Compound & Case & Functional & Result \\
\hline
wurtzite AlN & substitutional Li on the Al site next to substitutional Sc on the Al site, charge 0, spin 1, about Cs symmetry, nucleus: Al with 4 N at 1.87 to 1.89 Å, 1.89 Å from the atom with the most spin, mean of 2 alike & DD-PBE0 on HSE06 geometries & quadrupole coupling eQVzz/h of ²⁷Al 3.64 MHz; net spin on the atom (in its Voronoi cell) -0.002 electrons \\
alpha-Al$_{2}$O$_{3}$ & substitutional C on the Al site next to substitutional Zn on the Al site, charge +2, spin 1, about C1 symmetry, nucleus: Al with 6 O at 1.79 to 2.00 Å, 3.32 Å from the atom with the most spin & DFT-HSE06 & quadrupole coupling eQVzz/h of ²⁷Al -4.30 MHz; field-gradient asymmetry η 0.44; net spin on the atom (in its Voronoi cell) -0.009 electrons; net s spin on the atom (in its PAW sphere) -0.003 electrons; net p spin on the atom (in its PAW sphere) -0.005 electrons; net d spin on the atom (in its PAW sphere) -0.001 electrons \\